Simulation summary

Crystal	System	Method	Remark	lg(r$_{net}$ / s⁻¹) per site, competing pathways excluded, T = 150 °C	lg(r$_{net}$ / s⁻¹) per site, competing pathways excluded, T = 250 °C	lg(r$_{net}$ / s⁻¹) per site, competing pathways excluded, T = 350 °C	lg(r$_{net}$ / s⁻¹) per site, competing pathways excluded, T = 450 °C
β-Si$_{3}$N$_{4}$(0001) with 6.0 OH/nm² and 6.0 NH/nm²	reaction C4H12NOSi* + H* → C4H13NOSi at a full inhibitor layer of bis(dimethylamino)dimethylsilane (bound by SiMe2(NMe2)2 + H* → SiC4H12N* + C2H7N; 2.0 per nm²), cell footprint 1.50 nm²	transition-state theory on ωB97M-V//r2SCAN+rVV10	r2SCAN+rVV10 missed its lab check on layers' densities and losses; the adsorbed product is no minimum; the product isn't quite the equation's; the products lie above the transition state; the slab has a lower form	-34.0	-23.7	-16.7	-11.6
dehydrated amorphous SiO$_{2}$ with 1.4 free OH groups per nm² and strained, exposed Si atoms	reaction SiH3Cl → SiH3* + Cl* (opening one of the surface's Si-O bonds), 1.45 nm² periodic slab, gas held at 10 Pa	transition-state theory on optB88-vdW//r2SCAN+rVV10	r2SCAN+rVV10 missed its lab check on sticking probabilities; an unconfirmed saddle; one patch of a glass that a learned potential made; the product can fall back, so it assumes a further step that takes 1 s; the slab has a lower form; with estimated vibrations	1.8	-0.1	-2.1	-3.6